Computed values

[HSE06] (110) ordered Hg₀.₅Cd₀.₅S surface (Pna2₁, #33), terminated by HgS over HgS, from the bulk band edges: EA = 4.6 eV